First-principles data

| compound | space group | system | theory | true tensile stress (at 15% tensile strain) [GPa] |
|---|---|---|---|---|
| NbAl3 | I4/mmm | D022 structure, under a constant hydrostatic pressure of 4 GPa, in tension along [001], other stresses relaxed, stress and strain counted from the hydrostatic state | r2SCAN | 31.5 |